We ran r2SCAN molecular dynamics on the recoil ejection of Ga(OH) from the surface of GaAs(110) terminated by one OH per surface Ga atom and one H per surface As atom (Ga(OH) with 3 Ga-As bonds to the surface given 6.641 eV of translational energy straight out along the normal, its Ga starting 1.94 Å under the highest atom, single run in a 1.35 nm² cell at 0 K) (remark: may be off, as the trajectory didn't conserve energy well) and found that its peak restoring force F_max on Ga(OH) is 2.51 eV/Å, its increase in Ga(OH) height at maximum force F_max is 1.27 Å, its polar ejection angle θ of Ga(OH) at the moment of escape is 57 °, its lateral center-of-mass kinetic energy of Ga(OH) upon detachment from the surface is 0.62 eV, its rovibrational kinetic energy of Ga(OH) as it clears the surface is 0.06 eV and its slab kinetic energy as Ga(OH) clears the surface is 0.74 eV.